Simulation summary

La7Sc8ThO24 in P-1 by DFT-r2SCAN => bulk modulus 167 GPa
Sc2ZrO4 in Cmcm by DFT-r2SCAN => bulk modulus 200 GPa
CaSi4O9 in C2 by DFT-r2SCAN => bulk modulus 155 GPa
AlTaO4 in I41md by r2SCAN+rVV10 => bulk modulus 243 GPa